{"formula": "AuBi2As", "sg": "R-3m", "xc": "r2SCAN+rVV10", "interband part of Im ε(ω) at a photon energy of 3 eV": 4.8, "interband part of Im ε(ω) at a photon energy of 5 eV": 2.1}
{"formula": "Ti6RhSb2", "sg": "P-62m", "xc": "DFT (r2SCAN)", "interband part of Im ε(ω) at a photon energy of 0.5 eV": 55, "interband part of Im ε(ω) at a photon energy of 0.75 eV": 42, "interband part of Im ε(ω) at a photon energy of 1 eV": 38, "interband part of Im ε(ω) at a photon energy of 1.25 eV": 35, "interband part of Im ε(ω) at a photon energy of 1.5 eV": 30, "interband part of Im ε(ω) at a photon energy of 2 eV": 20}
{"formula": "W2RuB2", "sg": "Immm", "xc": "DFT (r2SCAN)", "interband part of Im ε(ω) at a photon energy of 3 eV": 17, "interband part of Im ε(ω) at a photon energy of 5 eV": 14}
{"formula": "Sc4RhZn", "sg": "F-43m", "xc": "DFT (r2SCAN)", "interband part of Im ε(ω) at a photon energy of 0.5 eV": 78, "interband part of Im ε(ω) at a photon energy of 0.75 eV": 46, "interband part of Im ε(ω) at a photon energy of 1 eV": 37, "interband part of Im ε(ω) at a photon energy of 1.25 eV": 27, "interband part of Im ε(ω) at a photon energy of 1.5 eV": 24, "interband part of Im ε(ω) at a photon energy of 2 eV": 26}
{"formula": "Ca2Pd4Ga3Sn", "sg": "P-4m2", "xc": "DFT (r2SCAN)", "interband part of Im ε(ω) at a photon energy of 0.5 eV": 69, "interband part of Im ε(ω) at a photon energy of 0.75 eV": 56, "interband part of Im ε(ω) at a photon energy of 1 eV": 39, "interband part of Im ε(ω) at a photon energy of 1.25 eV": 31, "interband part of Im ε(ω) at a photon energy of 1.5 eV": 22, "interband part of Im ε(ω) at a photon energy of 2 eV": 10}
{"formula": "Rh10As4P", "sg": "R-3m", "xc": "DFT (r2SCAN)", "interband part of Im ε(ω) at a photon energy of 0.5 eV": 20, "interband part of Im ε(ω) at a photon energy of 0.75 eV": 14, "interband part of Im ε(ω) at a photon energy of 1 eV": 15, "interband part of Im ε(ω) at a photon energy of 1.25 eV": 15, "interband part of Im ε(ω) at a photon energy of 1.5 eV": 14, "interband part of Im ε(ω) at a photon energy of 2 eV": 16}
{"formula": "ZrRhPdZn", "sg": "I-4m2", "xc": "DFT (r2SCAN)", "interband part of Im ε(ω) at a photon energy of 3 eV": 16, "interband part of Im ε(ω) at a photon energy of 5 eV": 12}
{"formula": "Ti4VB6", "sg": "Cmmm", "xc": "DFT (r2SCAN)", "interband part of Im ε(ω) at a photon energy of 0.5 eV": 43, "interband part of Im ε(ω) at a photon energy of 0.75 eV": 36, "interband part of Im ε(ω) at a photon energy of 1 eV": 30, "interband part of Im ε(ω) at a photon energy of 1.25 eV": 31, "interband part of Im ε(ω) at a photon energy of 1.5 eV": 26, "interband part of Im ε(ω) at a photon energy of 2 eV": 17}